{"compound": "hexagonal Ni5Co", "space_group": "P-62m, No. 189", "method": "EAM (force field)", "compression modulus [GPa]": 163}
{"compound": "CoPd", "space_group": "P4/mmm", "method": "optB88-vdW", "computed bandgap energy [eV]": 0.00, "experiment": "Pd0.5Co0.5 (alloy): band gap = 0 eV (metallic, no gap)"}
{"compound": "tetragonal ZnAgIn2Ba", "space_group": "I4mm, No. 107", "method": "SevenNet-l3i5 (machine-learned potential)", "VRH shear modulus G [GPa]": 11.79, "isotropic Young's modulus in the Voigt–Reuss–Hill (VRH) scheme [GPa]": 32.09, "stiffness matrix element C11 [GPa]": 51.26, "stiffness matrix element C12 [GPa]": 24.92, "stiffness matrix element C13 [GPa]": 35.45, "stiffness matrix element C33 [GPa]": 59.42}
{"compound": "orthorhombic nickel germanide", "space_group": "Pnma, No. 62", "system": "+1.6% biaxial strain in the (010) plane, other dimensions held", "method": "r²SCAN", "nearest-neighbor distance averaged over all atoms [Å]": 2.344, "minimum first-shell coordination distance d_min of Ge [Å]": 2.344, "longest Ge–X distance (X = first-shell neighbor) [Å]": 2.514}
{"compound": "tetragonal GeSi4C4Sn", "space_group": "I-4, No. 82", "system": "+0.75% uniaxial strain along [001]", "method": "vdW-DF2", "V/N [Å³/atom]": 14.1}
{"compound": "hexagonal InGeSb", "space_group": "P63mc, No. 186", "system": "on the lattice of InSnSb", "method": "GGA-PBEsol", "lowest optical-branch frequency at the BZ center (negative for an imaginary mode) [cm^-1]": 36.56}
{"compound": "tetragonal GaCu2Ti", "space_group": "P4/mmm, No. 123", "method": "HSEsol", "remark": "doubtful: it relaxed to a cell whose proportions differ from the given one's by over 8%", "mean density of states in a window of roughly ±0.2 eV centred on E_F [states/eV per atom]": 0.683, "Fermi-surface average of v_F [10⁵ m/s]": 3.876}
{"compound": "monoclinic ZrSe2S6", "space_group": "C2/m, No. 12", "method": "r2SCAN+D3(BJ)", "hole eff. mass (directional harmonic avg.) [m0]": 0.303}
{"compound": "rhombohedral Al5Ga2P4Sb3", "space_group": "R3m, No. 160", "system": "+4.5% biaxial strain in the (11-20) plane, other dimensions held", "method": "r²SCAN", "lowest optical-branch frequency at the BZ center (negative for an imaginary mode) [cm^-1]": 36.99}
{"compound": "cubic ZnMgLi2", "space_group": "Fm-3m, No. 225", "method": "r²SCAN", "total EPC strength λ": 0.524, "electronic mean free path at T = 300 K [nm]": 9.561}
{"compound": "monoclinic Al2Li2SeS3", "space_group": "C2, No. 5", "method": "GGA-PBEsol", "remark": "doubtful", "hole eff. mass (directional harmonic avg.) [m0]": 0.694}
{"compound": "monoclinic Al4Co4SiGe", "space_group": "C2/m, No. 12", "method": "DFT-LDA", "remark": "doubtful: it includes the strain energy of another functional's geometry", "formation energy referenced to the P-3m1 phases of Co2Al2Si and Co2Al2Ge [meV atom⁻¹]": 1.069}